formula & case & method & remark & result \\
\hline
HCl adsorbed on dried amorphous SiO2, with strained, exposed Si and 1.4 free OH per nm² & coverage 0.69 per nm², intact & ωB97M-V//r²SCAN+rVV10 & the same calculation in r2SCAN+rVV10 missed its lab check; one small patch, and a learned potential made the glass; the surface is metastable, as it has a lower form & adsorption energy, negative when adsorption is favourable -0.41 eV \\
SiCl4 adsorbed on Si(100)-(2×1), with one F on each dimer atom & coverage 0.85 per nm², intact & RPA+rSE@PBEsol//r²SCAN+rVV10 & not checked against measurements & adsorption energy, negative when adsorption is favourable -0.31 eV \\
adsorbed AlCl on W(110) & - & optB88-vdW//rev-vdW-DF2 & the same calculation in rev-vdW-DF2 missed its lab check & surface binding energy of the adsorbate, E_b (negative if bound) -2.75 eV; formation energy, ΔE_form, using solid Al, HCl gas and H2 gas as references -2.55 eV \\
adsorbed SiO on Ir(211) & - & r²SCAN+rVV10//rev-vdW-DF2 & the same calculation in rev-vdW-DF2 missed its lab check & surface binding energy of the adsorbate, E_b (negative if bound) -4.70 eV; E_f [H2O(g)/SiH4(g)/H2(g) reference] -2.95 eV \\
adsorbed SiH3Cl on the hydroxylated (-111) surface of monoclinic HfO2, with 2.3 terminal and 2.3 bridging OH groups per nm² & intact molecule, surface coverage 0.76 nm^-2 & rev-vdW-DF2//r²SCAN+rVV10 & not checked against measurements; partly dissociated, with a bond stretched by over 18%; at best metastable, as a reacted form is lower in r2SCAN+rVV10 & adsorption energy, negative when adsorption is favourable -1.15 eV \\
SiMe2(NMe2)2 adsorbed on TiN(111), with a full layer of NH in the places of the next N & coverage 1.08 per nm², intact & vdW-DF2 & not checked against measurements; an idealized termination & adsorption energy, negative when adsorption is favourable -0.59 eV \\
atomic H adsorbed on Ru(0001), with a quarter layer of O in hcp hollows (2×2) & areal density of adsorbates: 0.99 nm⁻² & RPA@PBEsol//r²SCAN+rVV10 & not checked against measurements & adsorption energy, negative when adsorption is favourable -2.62 eV \\
SiMe3(OH) adsorbed on bare C54-TiSi2(001) & intact molecule, surface coverage 0.64 nm^-2 & r²SCAN+rVV10 & not checked against measurements; the thin slab distorts; the surface is metastable, as it has a lower form & adsorption energy, negative when adsorption is favourable -1.33 eV \\
HI on the bare rhodium (111) surface & intact molecule, surface coverage 1.01 nm^-2 & rev-vdW-DF2 & the same calculation in r2SCAN+rVV10 missed its lab check; at best metastable, as a reacted form is lower in r2SCAN+rVV10 & adsorption energy, negative when adsorption is favourable -0.84 eV \\
O3 adsorbed on bare rutile-phase SnO2(110) & intact molecule, surface coverage 0.78 nm^-2 & rev-vdW-DF2//r²SCAN+rVV10 & depends on the slab's thickness & adsorption energy, negative when adsorption is favourable -0.91 eV \\
H2O adsorbate on the NiAl(110) slab with mixed Al–Ni termination and a pre-existing O adlayer of 10.7 atoms/nm² & surface cell area 0.94 nm² & RPBE//rev-vdW-DF2 & the same calculation in rev-vdW-DF2 missed its lab check on clean surfaces; the surface itself rearranges & surface binding energy of the adsorbate, E_b (negative if bound) -0.82 eV; ΔE_ads relative to the clean surface (positive = weaker adsorption) -0.63 eV \\
NH2 adsorbed on fluorinated bixbyite Y2O3(111), with 3.1 bridging F per nm² & coverage 0.52 per nm², intact & RPBE-D3//r²SCAN+rVV10 & not checked against measurements & adsorption energy, negative when adsorption is favourable -0.79 eV \\
adsorbed CH3CH2OH on Mo(110) & - & RPBE//rev-vdW-DF2 & the same calculation in rev-vdW-DF2 missed its lab check & surface binding energy of the adsorbate, E_b (negative if bound) -0.14 eV; E_f [CH4(g)/H2O(g)/H2(g) reference] 1.79 eV \\
H2S on AlN(10-10) capped by one F per surface Al and one H per surface N & intact molecule, surface coverage 1.08 nm^-2 & r²SCAN+rVV10 & not checked against measurements & adsorption energy, negative when adsorption is favourable -0.47 eV \\
SiH3 on fluorinated α-Al2O3(0001) with 15.3 bridging F/nm² & intact molecule, surface coverage 0.73 nm^-2 & HSE06-D3//r²SCAN+rVV10 & not checked against measurements & adsorption energy, negative when adsorption is favourable -0.24 eV \\
SiCl3N(C(CH3)(NCH3))(CH3) adsorbed on the Ni termination of δ-Ni2Si(100) (unit cell with b < a < c) & - & r²SCAN+rVV10//rev-vdW-DF2 & the same calculation in rev-vdW-DF2 missed its lab check; a lower, chelated state may have been missed; some starts fell apart, so it may be short-lived & surface binding energy of the adsorbate, E_b (negative if bound) -1.73 eV; formation energy relative to CH4(g), NH3(g), SiH4(g), HCl(g) and H2(g) 0.21 eV \\
CH2F2 on an initially clean (010) face of NiSi, orthorhombic Pnma cell, shortest axis b & intact molecule, surface coverage 0.89 nm^-2 & r²SCAN+rVV10 & not checked against measurements; the thin slab distorts; the surface is metastable, as it has a lower form; at best metastable, as a reacted form is lower in r2SCAN+rVV10 & adsorption energy, negative when adsorption is favourable -0.32 eV \\
H2O adsorbed on hydroxylated β-Ga2O3(010) with 5.8 terminal OH and 5.8 bridging OH per nm² & intact molecule, surface coverage 0.73 nm^-2 & RPBE-D3//r²SCAN+rVV10 & not checked against measurements & adsorption energy, negative when adsorption is favourable -0.68 eV \\
atomic I adsorbed on Si-terminated tetragonal MoSi2(112) precovered with 7.3 Si per nm² & 1.24 nm² cell & r²SCAN+rVV10//rev-vdW-DF2 & the same calculation in rev-vdW-DF2 missed its lab check on clean surfaces; the surface itself rearranges; the layer rearranges into a lower form than its reference; the search may have missed a lower arrangement of the layer & surface binding energy of the adsorbate, E_b (negative if bound) -2.73 eV; ΔE_ads relative to the clean surface (positive = weaker adsorption) 0.07 eV \\
Al(CH3CH(CH2)CH3)2(dmap) adsorbed on Al-terminated θ-CuAl2(001) & dmap: 1-dimethylamino-2-propoxide & r²SCAN+rVV10//rev-vdW-DF2 & the same calculation in rev-vdW-DF2 missed its lab check & surface binding energy of the adsorbate, E_b (negative if bound) -1.74 eV; formation energy w.r.t. Al(s) + CH4(g) + H2O(g) + NH3(g) + H2(g) 7.46 eV \\
TiCl4 adsorbed on amorphous Ta2O5 with 4.7 OH per nm² & coverage 0.79 per nm², intact & r²SCAN+rVV10 & not checked against measurements; distant slab atoms move, so it may depend on the cell's size; one small patch, and a learned potential made the glass; the surface is metastable, as it has a lower form & adsorption energy, negative when adsorption is favourable -1.50 eV \\
Hf(OMe)4 adsorbed on amorphous Si2N2O with 1.7 NH2, 3.4 OH and 3.4 NH per nm² & intact molecule, surface coverage 0.85 nm^-2 & ωB97M-V//r²SCAN+rVV10 & not checked against measurements; one small patch, and a learned potential made the glass; counts from the monomer, though the vapour can be largely dimers; the surface is metastable, as it has a lower form & adsorption energy, negative when adsorption is favourable -1.52 eV \\
Pt(MeCp)Me3 adsorbed on bare Co(0001) & intact molecule, surface coverage 1.19 nm^-2 & rev-vdW-DF2 & the same calculation in r2SCAN+rVV10 missed its lab check; at best metastable, as a reacted form is lower in r2SCAN+rVV10 & adsorption energy, negative when adsorption is favourable -0.99 eV \\
AlCl3 adsorbed on diamond(100)-(2×1), with one H on each dimer atom & coverage 0.99 per nm², intact & RPA@PBEsol//r²SCAN+rVV10 & not checked against measurements; counts from the monomer, though the vapour can be largely dimers & adsorption energy, negative when adsorption is favourable -0.28 eV \\
AlCl3 on the bare niobium (110) surface & intact molecule, surface coverage 0.81 nm^-2 & rev-vdW-DF2 & the same calculation in r2SCAN+rVV10 missed its lab check; counts from the monomer, though the vapour can be largely dimers; at best metastable, as a reacted form is lower in r2SCAN+rVV10 & adsorption energy, negative when adsorption is favourable -2.41 eV \\
Sn(NMe2)4 adsorbed on a free monolayer of MoS2 & intact molecule, surface coverage 0.72 nm^-2 & r²SCAN+rVV10 & not checked against measurements & adsorption energy, negative when adsorption is favourable -0.75 eV \\
pyridine on clean Al(111) & intact molecule, surface coverage 0.91 nm^-2 & vdW-DF2 & the same calculation in r2SCAN+rVV10 missed its lab check & adsorption energy, negative when adsorption is favourable -0.66 eV \\
RuO4 adsorbed on fluorinated monoclinic ZrO2(-111), with 18.0 F per nm² & coverage 0.75 per nm², intact & r²SCAN+rVV10 & not checked against measurements; the surface is metastable, as it has a lower form & adsorption energy, negative when adsorption is favourable -0.67 eV \\